* amorphous In-Ga oxide (In:Ga = 2:1), O atom (bonded to 3 In and 1 Ga at 1.96 to 2.41 Å), defect-free, quenched sample 7: LAK on r2SCAN geometries (remark: such values missed their lab check; a learned potential made the glass) oxygen-17 quadrupolar coupling C_Q 1.84 MHz
* amorphous indium-gallium oxide (1:5 In:Ga), O atom (bonded to 3 Ga; 2.44 Å from the defect) at an O vacancy with one H 2.2 Å away (charge -1; as H on metal; the missing O was bonded to 3 Ga; the metals nearest to the vacant site are Ga at 1.5 Å, Ga at 1.6 Å, Ga at 2.2 Å, In at 3.2 Å and Ga at 3.4 Å): DFT-r2SCAN (remark: such values missed their lab check; a learned potential made the glass; metals trap two of the electrons, and in HSE06 such forms are almost never as stable as charge +1) oxygen-17 quadrupolar coupling C_Q 6.79 MHz, asymmetry parameter of the nuclear quadrupole interaction 0.69